Calculated properties

crystal; symmetry; system; theory; remark; result
β-mercury sulfide; F-43m; substitutional rhenium on the mercury site, substitution level 1/16; PET-OMat-S (machine-learned potential); -; ΔE_sub 1.79 eV
barium strontium cadmium arsenide BaSrCdAs2; Cmc21; (100) facet, 9.0 Å thick film; r2SCAN; -; electron affinity (EA) 2.81 eV
SnSi4C3Ge2; Imm2; -; rev-vdW-DF2; -; volume 16.2 Å3/atom
TiSnPt2Se8; Cm; sheet, 3 layers; HSE06+D3; -; energy of cleavage 0.25 J m-2
AgHg2InSe3S; Cm; -; LDA; doubtful: it includes the strain energy of another functional's geometry; mixing energy relative to AgHg2InS4 and AgHg2InSe4 in the I-42m structure 1.863 meV atom⁻¹
iron chromium selenide FeCr2Se4; C2/m; (010) facet, 3.6 Å thick film; HSE12; doubtful; computed bandgap energy 1.02 eV
Fe6Ga4Si5Ge3; Amm2; -; SevenNet-0 (machine-learned potential); -; bulk modulus B_0 132 GPa
Ti4MoRh11; Amm2; close pair; MS0; -; density of states within about 0.4 eV of the Fermi energy 0.730 states/eV per atom